Computed values

| crystal | space group | system | functional | result |
|---|---|---|---|---|
| PdAuNiSn2 | P3m1 | (10-10)-plane biaxial strain: +0.5% | optB88-vdW | mean density of states in a window of roughly ±0.2 eV centred on EF 0.415 states/eV per atom; total energy per atom referenced to zero strain 0.190 meV per atom; average in-plane normal stress (+ tensile, − compressive) 0.478 GPa |
| A15 V3Ni | - | - | MS-B86bl | mean density of states in a window of roughly ±0.2 eV centred on EF 1.391 states/eV per atom |
| Au4Ag2ZnCd | I4/mmm | uniaxial [110] strain of +3% | r²SCAN+SOC | mean density of states in a window of roughly ±0.2 eV centred on EF 0.285 states/eV per atom |
| BaCuSn3 | I4mm | - | PBEsol+D3 | mean density of states in a window of roughly ±0.2 eV centred on EF 0.286 states/eV per atom |
| Y2PdRh | P4/mmm | - | BEEF-vdW | mean density of states in a window of roughly ±0.2 eV centred on EF 0.647 states/eV per atom; mean Fermi velocity ⟨vF⟩ 5.037 10⁵ m/s; unscreened plasma energy averaged over polarisation directions 5.270 eV; c-axis Drude plasma frequency 5.531 eV; direction-averaged ρλ 11.16 10⁻¹⁶ Ω m²; basal-plane ρλ 11.29 10⁻¹⁶ Ω m² |
| GaAlNAs | R3m | +3.6% shear, axes [0001] and [11-20] | AM05 | mean density of states in a window of roughly ±0.2 eV centred on EF 0.159 states/eV per atom; mean Fermi velocity ⟨vF⟩ 5.174 10⁵ m/s |
| SrRhSn | P4/nmm | uniaxial [110] strain of +3% | rev-vdW-DF2 | mean density of states in a window of roughly ±0.2 eV centred on EF 0.834 states/eV per atom; total energy per atom referenced to zero strain 5.659 meV per atom; uniaxial stress σ (positive in tension) 1.561 GPa |
| orthorhombic OsB2 | Pmmn | -1% biaxial strain in the (001) plane | rMS-RPBEl | mean density of states in a window of roughly ±0.2 eV centred on EF 0.194 states/eV per atom; total energy per atom referenced to zero strain 4.158 meV per atom; average in-plane normal stress (+ tensile, − compressive) -7.285 GPa |